When H_i in CuBS2 in Cmc21 is calculated with a hydrogen-like model (on r²SCAN+rVV10's band mass) (remark: a hydrogen-like estimate), the depth ΔE of the deepest defect level from the closer of Ec and Ev is 0.15 eV and the EA − EV is 0.15 eV.

We ran r²SCAN+rVV10, against HSE06's band edges on Pb_Bi in α-Bi2O2(SeO3) in Aem2 and found that its depth ΔE of the deepest defect level from the closer of Ec and Ev is 1.14 eV, its EC − ED is 2.92 eV and its EA − EV is 1.14 eV.

When H_i in CuMgBeInTe4 in Pc is calculated with r²SCAN+rVV10, against HSE06's band edges, the depth ΔE of the deepest defect level from the closer of Ec and Ev is 0.64 eV, the EC − ED is 1.23 eV, the EA − EV is 0.64 eV and the defect formation energy of interstitial hydrogen in the +1 charge state for EF at the top of the valence band is 1.19 eV.

We ran a hydrogen-like model (on r²SCAN+rVV10's band mass) on H_i in Cu3Be2B3Te8 in Pc (remark: a hydrogen-like estimate) and found that its depth ΔE of the deepest defect level from the closer of Ec and Ev is 0.05 eV and its EA − EV is 0.05 eV.

When Sb_Te in Ga2AlTe3 in C2/m is calculated with r²SCAN+rVV10, against HSE06's band edges, the depth ΔE of the deepest defect level from the closer of Ec and Ev is 0.47 eV, the EA − EV is 0.47 eV, the classical energy barrier to non-radiative capture at the defect is 2.10 eV and the acceptor-related emission peak energy is 1.25 eV.

When Rb_Sr in Sr3Te2Br2 in R-3m is calculated with r²SCAN+rVV10, against HSE06's band edges, the depth ΔE of the deepest defect level from the closer of Ec and Ev is 0.48 eV, the EA − EV is 0.48 eV, the classical energy barrier to non-radiative capture at the defect is 1.24 eV and the acceptor-related emission peak energy is 1.84 eV.

We ran r²SCAN, against HSE06's band edges on P on S's site in Li7Ba6Cu3MgGe4Si2S24 in P2 and found that its depth ΔE of the deepest defect level from the closer of Ec and Ev is 1.06 eV, its EA − EV is 1.06 eV and its classical energy barrier to non-radiative capture at the defect is 0.97 eV.

When Ge_As in As4S5 (tetraarsenic pentasulfide) in P21/m is calculated with r²SCAN+rVV10, against HSE06's band edges, the depth ΔE of the deepest defect level from the closer of Ec and Ev is 1.20 eV, the EC − ED is 1.99 eV, the EA − EV is 1.20 eV, the classical energy barrier to non-radiative capture at the defect is 0.30 eV and the acceptor-related emission peak energy is 0.79 eV.

When Ge_As in Mg2Sn2As3P in C2 is calculated with r²SCAN+rVV10, against HSE06's band edges, the depth ΔE of the deepest defect level from the closer of Ec and Ev is 0.72 eV and the dopant acceptor level above the VBM is 0.72 eV.

We ran r²SCAN, against HSE06's band edges on Ga_Ge in GeS2 (germanium(IV) sulfide) in I-42d and found that its depth ΔE of the deepest defect level from the closer of Ec and Ev is 0.85 eV and its EA − EV is 0.85 eV.

When interstitial H in Cu4Ga3AlTe8 in P-4m2 is calculated with r²SCAN+rVV10, against HSE06's band edges, the depth ΔE of the deepest defect level from the closer of Ec and Ev is 0.27 eV, the EC − ED is 0.27 eV, the EA − EV is 0.43 eV and the defect formation energy of interstitial hydrogen in the +1 charge state for EF at the top of the valence band is 1.51 eV.

We ran a hydrogen-like model (on r²SCAN's band mass) on Li_Zn in CuMg4Zn12Be2AlTe20 in P1 (remark: a hydrogen-like estimate) and found that its depth ΔE of the deepest defect level from the closer of Ec and Ev is 0.10 eV and its EA − EV is 0.10 eV.